DFT results

Compound  Case  Theory  Remark  Result
tetragonal diplatinum silicide  uniaxially strained by +1% along [001]  rSCAN  -  near-Fermi-level density of states (DOS, window half-width ≈ 0.2 eV) 0.234 states/eV per atom; Fermi velocity averaged over the Fermi surface 11.39 10⁵ m/s
TaWTe4  sheet  r2SCAN  -  near-Fermi-level density of states (DOS, window half-width ≈ 0.2 eV) 0.572 states/eV per atom
L11 NiCu  under uniaxial strain of +3% in the [0001] direction, other dimensions fixed  PBEsol  doubtful  near-Fermi-level density of states (DOS, window half-width ≈ 0.2 eV) 0.853 states/eV per atom; spin polarisation in the vicinity of the Fermi level -19.22 %
MnP-type nickel monogermanide  +3.38% shear deformation between [001] and [010]  PBEsol+SOC  doubtful: the k-mesh, or the interpolation on it, may be too coarse  near-Fermi-level density of states (DOS, window half-width ≈ 0.2 eV) 0.317 states/eV per atom